Computed values

Pca2₁ Hf0.5Zr0.5O2 with 6.25% La on cation sites, compensated by vacancies on 1.56% of O sites (film constrained in plane to the (001) net of the polar phase, biaxially strained by +2%, own lowest-energy orientation, alloy modeled by one Hf15Zr15La2O63 SQS) was studied in r2SCAN+rVV10 (remark: not checked against measurements), where its smallest pseudocubic lattice constant equals 5.011 Å, its intermediate pseudocubic lattice constant equals 5.167 Å and its largest pseudocubic lattice parameter equals 5.387 Å.

a (111) superlattice of perovskite SrTiO3 and LaScO3 (3 and 1 cation planes in turn, stress-free, space group P1, pseudocubic axes a ≤ b ≤ c, single domain at 0 K and fixed strain) was studied in DFT (LDA) (remark: the same calculation in r2SCAN+rVV10 missed its lab check; the cell is polar, so this may be a frozen ferroelectric's response; omits the quantum motion that keeps real SrTiO3 non-polar), where its directionally averaged static relative permittivity ε_r equals 75.1, its static permittivity ε_⊥ perpendicular to the layers equals 78.9, its static κ along the a axis equals 75.1, its static dielectric constant along b equals 78.5 and its static relative permittivity along the c axis equals 71.7.

Within harmonic transition-state theory on RPBE//rev-vdW-DF2, Al(C2H5)Cl(ads) → AlCl(ads) + C2H5(ads) on mixed-terminated (Al/Co) CoAl(110) is found to have a log10(k_f/s⁻¹) at 200 °C of 6.8, a log10(k_f/s⁻¹) at 300 °C of 7.6, a log10(k_f/s⁻¹) at 400 °C of 8.2 and a lg(k_rev/s⁻¹) at 300 °C, site-normalised, unit coverages of 7.7.

Within HSE06-D3(BJ)//r2SCAN+rVV10 with a ωB97M-V cluster correction, the reaction Si2H6(g) → SiH3* + SiH3* (dissociative adsorption) at the two atoms of one dimer (bare Si and bare Si) on H-terminated Si0.25Ge0.75(001)-(2×1) apart from the reaction site (2.51 nm² simulation cell) (remark: not checked against measurements; one random arrangement of the alloy) is found to have an energy of adsorption before reaction, with negative values for bound states of -0.56 eV and a reaction energy relative to the separated reactants of -2.75 eV.

Within PBE0-D3(BJ)/SMD//B3LYP-D4, the reaction H2O + Si(OH)3(OSiF(OH)2) → SiF(OH)3 + Si(OH)4 in aqueous solution (1 M in pure H2O, no dissociation, no explicit solvent waters) (remark: checked against only a few measurements) is found to have a Gibbs free energy change for the reaction at 25 °C of 2.2 kJ/mol.

Within r2SCAN+rVV10, polar orthorhombic (Pca21) HfO2 with Ga on 18.8% of the cation sites and compensating vacancies on 4.69% of the O sites (stress-free, one quasi-random Hf26Ga6O61 cell, lowest unconstrained path found for polarization reversal in 32 formula units) is found to have a cell volume per cation at the saddle point of 32.20 Å3 and a calculated band gap (at the transition state) of 3.94 eV.

Within ωB97X-D3(BJ), gaseous HfF2Cl (name: chlorodifluorohafnium) is found to have a centre-to-ligand Hf–F distance of 1.904 Å, a Hf-Cl internuclear distance of 2.343 Å, a bond angle ∠(Cl–Hf–F) of 121 degrees and a ∠F–Hf–F of 118 degrees.

Within DFT (LDA), the perovskite phase of CaTiO3 ((001)-oriented film, in-plane lattice constants fixed to those of LaNiO3, space group P21/m) (remark: not checked against measurements) is found to have a calculated band gap of 2.42 eV.

The reaction MoO2Cl2 → MoOCl2* + O* at a full inhibitor layer of acetic acid (bound by AcOH → C2H3O2* + ½ H2; 7.6 per nm²), less one molecule per cell, on bare Ru(0001) (1.57 nm² cell) was studied in rev-vdW-DF2//r2SCAN+rVV10 (remark: not checked against measurements; an unconfirmed saddle; the adsorbed precursor is ionized, so this holds only at about one per cell), where its activation energy from the adsorbed state equals 0.80 eV.

An In atom (bonded to 6 O; 3.99 Å from the defect) at interstitial H (charge -1; as a hydroxyl; nearest metals Ga at 2.3 Å, Ga at 2.4 Å, Ga at 2.5 Å, In at 2.5 Å and In at 2.8 Å) in amorphous indium gallium zinc oxide with an atomic ratio of In:Ga:Zn = 2:3:1 was studied in HSE06 on r2SCAN geometries (remark: such values missed their lab check, which had only other elements; a learned potential made the glass; it may ionize in a larger cell; metals trap two of the electrons, and in HSE06 such forms are almost never as stable as charge +1; the sign means little, as η is near 1), where its indium-115 quadrupolar coupling C_Q equals 133 MHz.

Within DFT-r2SCAN, an O atom (bonded to 1 In, 1 Ga and 1 Zn; 3.65 Å from the defect) at an O vacancy (charge +2; the missing O was bonded to 1 Ga and 2 Zn; nearest metals Zn at 2.3 Å, Ga at 2.3 Å, Ga at 3.0 Å, Zn at 3.2 Å and Ga at 3.8 Å) in low-density amorphous structure of InGaZnO4 at 5.53 grams per cubic centimetre (remark: not checked against measurements; a learned potential made the glass; includes a lasting rearrangement of the glass; without the cell's charged background, about 0.2 eV higher per unit of positive charge; with the core hole its sign may differ) is found to have an O 1s BE shift (initial state only) vs. mean O BE of the defect-free film of -0.29 eV and an initial-state O 1s core-level binding energy shift relative to the same atom in the defect-free structure of 0.25 eV.

Within r2SCAN+rVV10, a (111) superlattice of perovskite SrTiO3 and CaTiO3 (1 and 3 cation planes in turn, stress-free, space group P21) (remark: not checked against measurements) is found to have a maximum O displacement from the ideal position of 0.44 Å.

the gas-phase reaction SnCl3(NHEt) → SnCl3(NH2) + C2H4 was studied in r2SCAN-D4//PBE0-D3(BJ) (remark: not checked against measurements), where its one-step activation enthalpy at 298 K equals 240.3 kJ/mol.

the germanium–indium neutral-atom pair in isolation (lowest electronic state obtained, classical binary collision, repulsive part of the potential only, energy in the centre-of-mass frame) was studied in scalar-relativistic ωB97M-V (remark: not checked against measurements), where its diffusion cross-section Q⁽¹⁾ at E = 100 eV equals 4.51 Å², its diffusion cross-section Q⁽¹⁾ at E = 300 eV equals 2.92 Å² and its diffusion cross-section Q⁽¹⁾ at E = 1000 eV equals 1.61 Å².

Within B2GP-PLYP-D3(BJ)//ωB97X-D3(BJ), the gas-phase dissociative electron attachment e⁻ + NbF3Cl2 → NbF2Cl2 + F⁻ (remark: not checked against measurements) is found to have a thermochemical threshold at 0 K of 1.54 eV.

Within r2SCAN ΔSCF, an O atom (neighbours Zn at 1.98 Å (which has 4 O), Ga at 2.04 Å (5 O), In at 2.20 Å (5 O), Zn at 2.20 Å (5 O); 2.57 Å from the defect) at interstitial H (charge -1; as H on metal; nearest metals Zn at 1.8 Å, In at 1.8 Å, Ga at 2.6 Å, Zn at 2.9 Å and Zn at 3.0 Å) in amorphous indium gallium zinc oxide with an atomic ratio of In:Ga:Zn = 1:3:2 (remark: not checked against measurements; a learned potential made the glass; usually not the lowest form at this charge; without the cell's charged background, about 0.2 eV higher per unit of positive charge) is found to have a ΔBE(O 1s) relative to the O mean in the defect-free film of -1.07 eV.